At the r2SCAN+rVV10 level, H2 adsorbed on hydroxylated monoclinic ZrO2(-111), with 4.5 bridging OH per nm², carrying the product of O-H* + RuO4 → O-RuO3(OH)* (simulation cell cross-section 1.33 nm²) shows a d(H_ads–Zr_surf), shortest of 2.82 angstrom and a net Bader charge of the adsorbed molecule of 0.00 e.